Calculated properties

WC run on Cs2AuF in R-3m, #166 finished: B0 = 16 GPa
PBEsol run on Sr4Au4Bi3Sb in P-43m, #215 finished: B0 = 53 GPa
LDA run on Ca2OTe in P4/nmm finished: B0 = 62 GPa
HSE06 run on V5Al in Cmmm, #65 finished: B0 = 186 GPa
rVV10 run on Sn2TeSe2S4 in C2, #5 finished: B0 = 33 GPa
PET-OMAD-S (machine-learned potential) run on CSi5 in Imm2, #44 finished: B0 = 114 GPa
PBEsol run on ordered K0.75Na0.25Cl in Cmmm, #65 finished: B0 = 20 GPa
PET-OMat-S (machine-learned potential) run on MgPtAs in F-43m finished: B0 = 93 GPa
MACE-MPA-0 (machine-learned potential) run on NiAlGe in P4/nmm, #129 finished: B0 = 113 GPa
BEEF-vdW run on SrCaAuP in F-43m, #216 finished: B0 = 45 GPa
r2SCAN run on CaYZn2Ge2 in P-3m1 finished: B0 = 69 GPa
HSE06 run on TiRh2Ga in I4/mmm, #139 finished: B0 = 223 GPa
SevenNet-0 (machine-learned potential) run on Ca2Rh3Co2B4 in Fmmm, #69 finished: B0 = 156 GPa
WC run on Zn2Ge in Fm-3m finished: B0 = 72 GPa
PET-OMat-S+D3(BJ) (machine-learned potential) run on KSnSb in R3m, #160 finished: B0 = 23 GPa
PBEsol run on Ag2MgSnS3Se in Cm, #8 finished: B0 = 58 GPa
PBEsol run on CaAuAs in P63mc finished: B0 = 64 GPa
PBEsol run on HfIn2Zn in I-4m2, #119 finished: B0 = 92 GPa
MACE-MPA-0 (machine-learned potential) run on ordered Mg0.25Hg0.75O in Cmcm, #63 (remark: doubtful: it relaxed to a cell whose proportions differ from the given one's by over 8%) finished: B0 = 77 GPa
PBEsol run on K2TeBr4I2 in I4/m, #87 finished: B0 = 11 GPa
LDA run on rock-salt SrO in Fm-3m finished: B0 = 104 GPa; vs experimental value: bulk modulus 88 GPa (rocksalt, adiabatic)
SevenNet-0 (machine-learned potential) run on Ta3Al5 in Cmmm finished: B0 = 147 GPa
PBEsol run on Cd4S2SeTe in Amm2, #38 finished: B0 = 53 GPa
PBEsol run on BaOsAsO6 in P312 (remark: not the ground state; doubtful) finished: B0 = 102 GPa
PBEsol run on RbAu3Te2 in P-3m1, #164 finished: B0 = 14 GPa
MACE-MPA-0 (machine-learned potential) run on Ni3InSi2 in P6/mmm, #191 finished: B0 = 140 GPa
SevenNet-0 (machine-learned potential) run on AuInO2 in R-3m, #166 finished: B0 = 107 GPa
PBEsol run on Rb2Ag2ThS4 in C2/m finished: B0 = 38 GPa
PBEsol run on CaRhO6Cl in P312, #149 finished: B0 = 107 GPa
MACE-MPA-0 (machine-learned potential) run on BaNi2Si in R-3m finished: B0 = 70 GPa
PBEsol run on BaWF6 in Fm-3m, #225 finished: B0 = 45 GPa
PET-OMat-S (machine-learned potential) run on Al2NP in R3m, #160 finished: B0 = 109 GPa